Computed values

PdTe2 (P-3m1) by r²SCAN+rVV10 -> ρ 8.18 g/cm^3, decomposition energy (negative if stable) -52 meV atom⁻¹, crystal binding energy relative to isolated atoms 3.50 eV/atom, density of states at the Fermi level 0.47 per eV per atom; vs measured: density 8.3 g/cm³ (Cd(OH)2 (C6) type, single crystal, X-ray density)
Mn3SnN antiperovskite by DFT-r2SCAN -> ρ 7.24 g/cm^3, decomposition energy (negative if stable) -8 meV atom⁻¹, crystal binding energy relative to isolated atoms 3.88 eV/atom, density of states at the Fermi level 0.32 per eV per atom
HfZnP2 (P3m1) by DFT-r2SCAN -> ρ 6.53 g/cm^3, decomposition energy (negative if stable) 108 meV atom⁻¹, crystal binding energy relative to isolated atoms 4.41 eV/atom, density of states at the Fermi level 0.07 per eV per atom
Li2AgAl (Fm-3m) by DFT-r2SCAN -> ρ 4.09 g/cm^3, decomposition energy (negative if stable) 110 meV atom⁻¹, crystal binding energy relative to isolated atoms 2.52 eV/atom, density of states at the Fermi level 0.28 per eV per atom
Nb3Be2B2 (Immm) by DFT-r2SCAN -> ρ 6.65 g/cm^3, decomposition energy (negative if stable) 18 meV atom⁻¹, crystal binding energy relative to isolated atoms 6.22 eV/atom, density of states at the Fermi level 0.31 per eV per atom
NaY3Bi2Te2 (R-3m) by DFT-PBEsol -> ρ 6.55 g/cm^3, density of states at the Fermi level 0.12 per eV per atom
SnBrF3 (P4/nmm) by rev-vdW-DF2 -> ρ 4.27 g/cm^3
LiPt (P-6m2) by DFT-r2SCAN -> ρ 12.34 g/cm^3, crystal binding energy relative to isolated atoms 4.27 eV/atom, density of states at the Fermi level 0.283 per eV per atom